Calculated properties

amorphous Ge$_{0.35}$Sb$_{0.06}$Te$_{0.59}$ by r2SCAN with HSE06's shift (remark: a learned potential made the glass; this method failed a lab check: Tauc gap, between like materials) => calculated Tauc gap 0.292 eV